First-principles data

Within DFT (LDA), strontium-doped ZrO2, monoclinic P21/c polymorph, 3.12% cation-site substitution, 1.56% of O sites vacant as compensation (epitaxial constraint: polar phase (001), biaxial strain -3%, orientation of lowest energy for this phase, 1 SQS, Zr31SrO63) (remark: not checked against measurements) is found to have a shortest edge of the pseudocubic cell of 4.871 Å, a middle edge of the pseudocubic cell of 5.066 Å and a longest edge of the pseudocubic cell of 5.372 Å. tetragonal P42/nmc ZrO2 co-doped with Al on 3.12% of cation sites and F on 1.56% of anion sites (relaxed lattice parameters and positions (zero stress), one Zr31AlO63F SQS, no configurational averaging) was studied in r2SCAN+rVV10 (remark: not checked against measurements), where its shortest edge of the pseudocubic cell equals 5.077 Å, its middle edge of the pseudocubic cell equals 5.077 Å and its longest edge of the pseudocubic cell equals 5.200 Å. Within DFT (LDA), tetragonal (P42/nmc) HfO2 with Ti on 12.5% of the cation sites (clamped to the polar phase's (001) plane at -2% biaxial strain, in its own lowest orientation, one quasi-random Hf28Ti4O64 cell) (remark: not checked against measurements; the tetragonal cell is distorted, and is tetragonal only on average) is found to have a shortest edge of the pseudocubic cell of 4.838 Å, a middle edge of the pseudocubic cell of 5.053 Å and a longest edge of the pseudocubic cell of 5.181 Å. Within DFT (LDA), Hf0.5Zr0.5O2 with the monoclinic P21/c structure and dual cation substitution by Ge (3.12%) and Ti (3.12%) (relaxed lattice parameters and positions (zero stress), one Hf15Zr15GeTiO64 SQS, no configurational averaging) (remark: not checked against measurements) is found to have a shortest edge of the pseudocubic cell of 5.050 Å, a middle edge of the pseudocubic cell of 5.131 Å and a longest edge of the pseudocubic cell of 5.231 Å.